primitive tetragonal Rh4YB4 / SG4 / density of states within about 0.4 eV of the Fermi energy 0.416 states/eV per atom
Zn3HgSSe3(010) [Cm], slab thickness = 4.0 Å / HSE06 / avg. NN distance rNN 2.357 Å / geometric slab thickness excluding atomic radii 2.706 Å / separation of the closest pair of atoms 2.255 Å